Computed values

Sc2Nb2Fe2SiGe3 [Cm]
functional: HSE
D(E) averaged from about 0.2 eV below to about 0.2 eV above EF: 0.446 states/eV per atom

ScCrFe₂C [P4/mmm]
functional: GGA-PBEsol
K0: 220 GPa

Pb5STe4 [R-3m]
functional: AK13
harmonic average of the effective mass of holes over crystal directions: 0.180 m_e

Li₂TeBr₆ [R3̄]
functional: RS-DDH
theoretical direct band gap: 3.650 eV

ScTiMn4 [F-43m], spins parallel
functional: LDA
remark: doubtful: a missing or small moment may come from starting with too little spin, or none
net magnetization: 0.00 μ_B/atom

Ca2CuO2Cl2 [I4/mmm]
functional: GGA-PBEsol
D(E) averaged from about 0.2 eV below to about 0.2 eV above EF: 0.125 states/eV per atom

WRuCoAl [Pmmm]
functional: GGA-PBEsol
formation enthalpy: -0.17 eV atom⁻¹

alpha-cobalt metal [P6₃/mmc], -1.6% [11̄00] uniaxial strain
functional: HISS
net magnetization: 1.94 μ_B/atom
experimental value: unstrained Co (hexagonal, P63/mmc): saturation moment per atom 1.715 μB (near 0 K)

C₂₀H₈S₂ [P2₁/c], at 2 gigapascals
functional: rVV10
electron effective mass: 5.61 m_e

YCuO₃ [R3̄c], -0.8% equibiaxial strain in (0001)
functional: r²SCAN
volume per atom: 10.5 A^3/atom

Li₂ThAs₂ [P3̄m1]
functional: GGA-PBEsol
harmonic average of the effective mass of holes over crystal directions: 0.411 m_e
VRH shear modulus G: 35.78 GPa
VRH-averaged elastic modulus E: 88.37 GPa
elastic constant C11: 114.3 GPa
elastic constant C12: 27.11 GPa

V₈CrMn [C2/m]
functional: MACE-MPA-0 (machine-learned potential)
wavenumber of the lowest-lying optical phonon at the Brillouin zone centre (negative if imaginary): 154.8 cm⁻¹